DFT results

Compound, Space group, Case, Functional, Average carrier speed at the Fermi level [×10⁵ m/s]
ZrSb2 (zirconium diantimonide), "Pnnm, No. 58", "after r2SCAN structural relaxation, unit cell with c < a < b", DFT (r2SCAN), 4.17
eta2-CuAl, C2/m, "r2SCAN structure, axes b < c < a", DFT (r2SCAN), 11.6
CdTi2C MAX phase, -, relaxed using the r2SCAN functional, DFT (r2SCAN), 5.08
Be17Zr2, "R-3m, No. 166", relaxed using the r2SCAN functional, DFT-PBEsol, 6.13